Simulation summary

compound, space group, theory, shear modulus [GPa], Young's modulus [GPa], measured
SrSn₂Se₅, Cmcm, r²SCAN+rVV10, 22, 56, -
PbS, P1̄, r²SCAN+rVV10, 13, 35, "PbS (Fm-3m): Young's modulus = 70.2 GPa (300 K, from measured sound speeds, ultrasonic pulse-echo); PbS (cubic, Fm-3m): shear modulus = 33 GPa (293 K, polycrystal average from single-crystal data)"
Mg₃Se₂S, Cmc2₁, r²SCAN+rVV10, 18, 48, -
SbO(AsO4), P21/c, r²SCAN+rVV10, 54, 132, -
Sc₄ZrN₄, C2/m, DFT (r2SCAN), 134, 320, -
Zr₃NiO, Cmcm, DFT (r2SCAN), 76, 196, -
ScAlN₂, R3̄m, DFT (r2SCAN), 164, 401, -
Ti₆Al₂Ge₄C₃, C2/c, DFT (r2SCAN), 88, 217, -
Bi3TeS2, P-3m1, r²SCAN+rVV10, 18, 45, -
CsNO3, R3m, r²SCAN+rVV10, 6, 16, -
CsGaO₂, I4̄2d, r²SCAN+rVV10, 32, 84, -
LuZn(PO₄)(SO₄), I4̄m2, DFT (r2SCAN), 54, 142, -
Ru₂AlB₂, Cmmm, DFT (r2SCAN), 111, 289, -
Ti₇WCu₈P₁₂, Pm, DFT (r2SCAN), 74, 190, -
Sr₂Bi₂O₅, Pnma, DFT (r2SCAN), 28, 72, -
Rh3Pt8Ge, P-3m1, DFT (r2SCAN), 72, 199, -
Zn₁₁SnTe₈Se₄, P1, r²SCAN+rVV10, 21, 55, -
TlCaReO₅, Cmcm, DFT (r2SCAN), 18, 43, -
Ba₅Ca₃Te₈, R3̄m, r²SCAN+rVV10, 21, 52, -
PoO(TeO₃), Pca2₁, r²SCAN+rVV10, 28, 72, -
TlAuS₂, P4/mbm, DFT (r2SCAN), 12, 33, -
Pt₅SiSb, P4/mmm, DFT (r2SCAN), 26, 75, -
In₂AsTe, P3̄m1, r²SCAN+rVV10, 17, 43, -
Ba4CoTa2NbO12, R-3m, DFT (r2SCAN), 76, 193, -